Task: estimate the r²SCAN result for S$_\text{Se}$ (site 2 of 2) in triclinic Y$_{6}$Ge$_{2}$SbSe$_{3}$ (space group P$\bar{1}$) (1/12 substitution).
Answer: substitutional energy -0.2 eV

Q: What does r²SCAN give for Ti$_\text{Sn}$ in chalcopyrite SnZnAs$_{2}$ (1/8 substitution)?
A: The substitutional energy is -0.5 eV.

Task: estimate the r2SCAN+D4 result for Al$_\text{Zn}$ in cubic ZnO$_{2}$ (1/16 substitution).
Answer: substitutional energy -1.8 eV

Q: What does MS-PBEl give for Ir$_\text{Ru}$ (site 1 of 2) in tetragonal Al$_{4}$NiCoRu$_{2}$ (space group P4/mmm) (1/8 substitution) (remark: doubtful: it includes the strain energy of another functional's geometry)?
A: The substitutional energy is -0.5 eV.

Task: estimate the GGA-PBEsol result for Y$_\text{Ti}$ in tetragonal AgTi$_{2}$ (space group I4/mmm) (1/18 substitution).
Answer: substitutional energy 0.8 eV

Q: What does r2SCAN+SOC give for Li$_\text{Al}$ (site 1 of 2) in D022 Al$_{3}$Ta (1/27 substitution)?
A: The substitutional energy is 0.8 eV.

Task: estimate the LDA result for Hg substituting for In (10-fold site) in BaRh2In9 (space group P6/mmm) (1 in 18) (remark: doubtful: it includes the strain energy of another functional's geometry).
Answer: substitutional energy -0.2 eV

Task: estimate the MS-PBEl result for Sr$_\text{Ca}$ in tetragonal Au$_{2}$CaBa (space group P4/mmm) (1/8 substitution) (remark: doubtful: it includes the strain energy of another functional's geometry).
Answer: substitutional energy 0.2 eV

Q: What does HSE give for Bi$_\text{As}$ (site 1 of 3) in rhombohedral Ga$_{5}$PAs$_{3}$Sb (space group R3m) (1/12 substitution) (remark: doubtful: it includes the strain energy of another functional's geometry)?
A: The substitutional energy is 1.2 eV.

Task: estimate the HSE result for O substituting for F (site 3 of 6) in a sheet of Nb2AgF12 (1 in 24) (remark: doubtful: it includes the strain energy of another functional's geometry).
Answer: substitutional energy 2.9 eV

Q: What does r²SCAN give for Fe$_\text{Al}$ (site 4 of 5) in trigonal Al$_{5}$NiPt$_{3}$ (space group P3m1) (1/20 substitution)?
A: The substitutional energy is 1.9 eV.

Task: estimate the r²SCAN result for Te$_\text{P}$ (4-fold site) in orthorhombic Cu$_{2}$BaP$_{2}$ (space group Cmme) (1/12 substitution).
Answer: substitutional energy 0.4 eV